First-principles data

Compound  Symmetry  System  Method  Remark  Result
OH-covered Cu2O(100) (5.6 bridging OH per nm²), a model for native Cu oxide  -  reaction O-H* + AlMe2(OiPr) → O-AlMe(OiPr)* + CH4 (AlMe2(OiPr) = isopropoxodimethylaluminium), 1.43 nm² cell  optB88-vdW//r²SCAN+rVV10  r2SCAN+rVV10 missed its lab check on barriers  apparent activation energy relative to the separated reactants -1.07 eV
gaseous Hf(O)H2  -  name: dihydridooxohafnium  ωB97M-V//ωB97X-D3(BJ)  -  H 1s weight in the hole orbital created by vertical ionization 67 %; Hf 5d weight in the hole orbital created by vertical ionization 15 %; O 2p weight in the hole orbital created by vertical ionization 13 %; hole-orbital weight outside the occupied free-atom shells (vertical ionization) 4 %; r_rms of the orbital vacated on vertical ionisation 1.8 Å
gas-phase dissociation GeMe2(SiH3) → GeMe(SiH3) + CH3  -  -  PBE0-D3(BJ)//ωB97X-D3(BJ)  not checked against measurements  bond strength (BDE, 0 K) 2.31 eV
zinc-blende CdS  F-43m, No. 216  point defect As_i  DD-RSH-CAM  a lower state may be missing; the guest may have taken a host atom's site; a further charge may be stable; this method missed its lab check  most positive stable charge 3 e; minimum stable charge state -1 e
amorphous Al2O3 between TaN(001) electrodes  -  N atom (bonded to 5 Ta at 2.18 to 2.29 Å; in the electrode's outer plane) in a stack  r²SCAN ΔSCF  atoms' shifts narrowly missed their lab check; one small model of the interface; the stack has a lower, rebuilt form  N 1s BE (vs. EF, calibrated to one measured line) 397.59 eV; N 1s core-level shift (CLS) with respect to the mean line inside the electrode -0.41 eV
magnesium–thallium neutral-atom pair in isolation  -  lowest electronic state found, relative to the separate atoms  scalar-relativistic LDA  not checked against measurements; lacks spin-orbit coupling, which matters here  interaction energy ΔE_int at 0.9 Å 195.7 eV; interaction energy ΔE_int at 1 Å 125.3 eV; interaction energy ΔE_int at 1.1 Å 80.80 eV; interaction energy ΔE_int at 1.2 Å 52.97 eV; interaction energy ΔE_int at 1.3 Å 35.37 eV; interaction energy ΔE_int at 1.4 Å 24.01 eV
gaseous RhF2  -  name: rhodium difluoride  ωB97X-D3(BJ)  -  vibrational wavenumber in the harmonic approximation (mode 1 out of 4, lowest first) 143 cm-1; vibrational wavenumber in the harmonic approximation (mode 2 out of 4, lowest first) 143 cm-1; vibrational wavenumber in the harmonic approximation (mode 3 out of 4, lowest first) 616 cm-1; vibrational wavenumber in the harmonic approximation (mode 4 out of 4, lowest first) 690 cm-1
bilayer of WSSe (Se-W-S from the bottom) on WSSe (S-W-Se from the bottom) in AbA BaB stacking  -  sites lettered from the bottom, anions in capitals  r²SCAN+rVV10  not checked against measurements  interlayer distance between facing atomic planes 3.296 Å; interlayer shear phonon frequency with the layers treated as rigid 16.1 cm-1; interlayer breathing mode of rigid layers 27.2 cm-1
cubic TiN  Fm-3m, No. 225  close-packed B-type step (triangular microfacet) on the N-terminated (111) surface, unreconstructed, one layer high, from the vicinal (331) surface with terraces 6.0 Å wide, lowest-energy edge termination in PBEsol at midway chemical potentials, whose least coordinated atom is N with 3 neighbours, with 0.67 fewer N atoms per period than the crystal and its terraces would have  PBEsol  the same calculation in r2SCAN+rVV10 missed its lab check; the unreconstructed terrace may be unstable against steps  step formation energy per period at chemical potentials midway between the elemental limits -441 meV; formation energy per unit length of step edge (chemical potentials centered between the pure-element bounds) -148.2 meV/Å; ledge energy per edge period in equilibrium with a pure titanium reservoir -1737 meV; ledge energy per edge period in equilibrium with a pure nitrogen reservoir 854 meV
Y-doped wurtzite AlN with Y on 16.7% of cation sites  -  stress-free, one quasi-random Al40Y8N48 cell  HSE06  not checked against measurements  unit-cell edge length a 3.226 Å; c lattice parameter 5.067 Å
non-crystalline In–Ga–Zn oxide with [In]:[Ga]:[Zn] = 2:2:1  -  11 O atoms (those within 4 Å of the defect) at interstitial H (charge -1; as H on metal; nearest metals In at 1.9 Å, In at 2.0 Å, Zn at 2.5 Å, Ga at 2.7 Å and Zn at 3.1 Å)  r2SCAN  not checked against measurements; a learned potential made the glass; usually not the lowest form at this charge; includes a lasting rearrangement of the glass; without the cell's charged background, about 0.2 eV higher per unit of positive charge  average defect-induced change in the initial-state O 1s binding energy of the same atoms 0.16 eV
Si  -  point defect C_i, charge +1, spin 1/2, about C2v symmetry, nucleus: Si with 1 C at 1.85 Å and 3 Si at 2.34 to 2.45 Å, 1.85 Å from the atom with the most spin, mean of 2 alike  HSE06  the isotropic part lacks core polarization  ²⁹Si isotropic hyperfine coupling constant 32.0 MHz; b(²⁹Si) (A∥ = a + 2b) 0.42 MHz
reaction Rh(EtCp)(cod)(g) + 15 NH3(g) → Rh(s) + 15 HCN(g) + 51/2 H2(g)  -  cod: 1,5-cyclooctadiene  RPBE//rev-vdW-DF2  this method missed its lab check, putting depositions too far uphill  ΔEel for the reaction 30.66 eV; reaction free energy at 200 °C with each gas at 1 bar 8.81 eV; reaction free energy at 300 °C with each gas at 1 bar 5.49 eV; reaction free energy at 400 °C with each gas at 1 bar 2.10 eV
amorphous SiO2 bearing 4.1 silicon-bound CH3 groups per square nanometer  -  Ta atom (bonded to 5 Cl, and to O of the surface) of intact adsorbed TaCl5, coverage 0.69 per nm²  PBEsol ΔSCF on r²SCAN+rVV10 geometries  not checked against measurements; one small patch, and a learned potential made the glass; less sure for a transition metal in a compound  Ta 4f7/2 core-level shift with respect to Ta bound to 5 Cl atoms in gaseous TaCl5 -1.47 eV
electron-induced cleavage of a free Ru(CO)3 molecule into neutral Ru(CO)2, the CO⁺ fragment ion and 2 outgoing electrons  -  -  PBE0-D3(BJ)//ωB97X-D3(BJ)  not checked against measurements  0 K thermochemical limit for the reaction 15.76 eV
bare Cu(111) versus β-Si3N4(0001) with 6.0 OH and 6.0 NH per nm²  -  initial uptake of HfI4 with no inhibitor, precursor at 10 Pa  transition-state theory on rev-vdW-DF2//r²SCAN+rVV10 (no better than guessing on published processes)  this method missed its lab check on sticking probabilities; first steps on ideal surfaces, not a film's selectivity; the slab has a lower form; this approach missed its lab check on selectivity; uptake on Cu(111) may be too high; uptake on hydroxylated Si3N4 may be too low  decimal log of the ratio of uptake rates on Cu(111) and on OH-terminated Si3N4 at 150 °C 7.2; decimal log of the ratio of uptake rates on Cu(111) and on OH-terminated Si3N4 at 250 °C 6.8; decimal log of the ratio of uptake rates on Cu(111) and on OH-terminated Si3N4 at 350 °C 5.5